Simulation summary

Q: What does DFT (r2SCAN) give for the neutral Se vacancy (site 1 of 3) in trigonal Mg3Zn5S5Se3 in P3m1 (calculated in a cell of 64 atoms)?
A: The theoretical maximum bandgap in the neighbourhood of the Fermi energy is 1.744 eV and the theoretical energy gap between occupied and unoccupied states is 1.744 eV.

Task: estimate the SCAN result for a neutral In-on-Mg antisite defect in rhombohedral MgIn2GeO6 in R3 (calculated in a cell of 40 atoms).
Answer: theoretical maximum bandgap in the neighbourhood of the Fermi energy 2.448 eV and theoretical energy gap between occupied and unoccupied states 0.000 eV

Q: What does GW (G0W0 from r2SCAN) give for the neutral O vacancy (site 2 of 5) in monoclinic Cd5B3O9Cl in Cm (calculated in a cell of 36 atoms)?
A: The theoretical maximum bandgap in the neighbourhood of the Fermi energy is 3.325 eV and the theoretical energy gap between occupied and unoccupied states is 3.325 eV.

Task: estimate the r2SCAN+rVV10 result for rhombohedral BaFe2B2O7 in R32 (remark: not the ground state).
Answer: theoretical maximum bandgap in the neighbourhood of the Fermi energy 1.919 eV and theoretical energy gap between occupied and unoccupied states 1.919 eV

Task: estimate the hybrid DFT (HSE06) result for a neutral O interstitial in Mo4S3Se2Te3 in Pm (24-atom cell).
Answer: theoretical maximum bandgap in the neighbourhood of the Fermi energy 1.176 eV and theoretical energy gap between occupied and unoccupied states 1.176 eV

Q: What does hybrid DFT (HSE06) give for Cl-site Se in a sheet of ZrBrCl (8.33% Se substitution) (remark: doubtful: the step to a band edge, which was taken from another method's bands, may not hold here)?
A: The theoretical maximum bandgap in the neighbourhood of the Fermi energy is 0.948 eV and the theoretical energy gap between occupied and unoccupied states is 0.948 eV.

Q: What does DSH give for Sc-site Y (9-fold site) in orthorhombic Sc4N2Te3 in Pnma (1-in-16 replacement)?
A: The theoretical maximum bandgap in the neighbourhood of the Fermi energy is 2.155 eV and the theoretical energy gap between occupied and unoccupied states is 2.155 eV.

Q: What does hybrid DFT (HSE06) give for vanadium-site Hf in orthorhombic BiVO4 in Pnna (1-in-8 replacement)?
A: The theoretical maximum bandgap in the neighbourhood of the Fermi energy is 3.072 eV and the theoretical energy gap between occupied and unoccupied states is 0.000 eV.

Task: estimate the DFT (r2SCAN) result for cubic BaLa2O4 in Fd-3m.
Answer: theoretical maximum bandgap in the neighbourhood of the Fermi energy 4.019 eV and theoretical energy gap between occupied and unoccupied states 4.019 eV

Task: estimate the PBE0-1/3 result for a neutral O self-interstitial in argyrodite Li6PO5Br (calculated in a cell of 52 atoms).
Answer: theoretical maximum bandgap in the neighbourhood of the Fermi energy 4.876 eV, theoretical energy gap between occupied and unoccupied states 3.674 eV, total magnetic moment per cell 2 Bohr magnetons and maximum local spin moment 1.416 Bohr magnetons

Q: What does hybrid DFT (HSE06) give for a neutral Li interstitial in Mn2VPO7 in Cm (33-atom cell)?
A: The theoretical maximum bandgap in the neighbourhood of the Fermi energy is 2.235 eV, the theoretical energy gap between occupied and unoccupied states is 2.235 eV, the total magnetic moment per cell is 31 Bohr magnetons and the maximum local spin moment is 4.396 Bohr magnetons.

Q: What does hybrid DFT (HSE06) give for Nb-site Mo in cubic Ca2Nb2O7 in Fd-3m (1-in-8 replacement) (remark: doubtful)?
A: The theoretical maximum bandgap in the neighbourhood of the Fermi energy is 1.632 eV.
Measurements on undoped Ca2Nb2O7 (phase not stated) find a band gap of 4.3 eV (powder).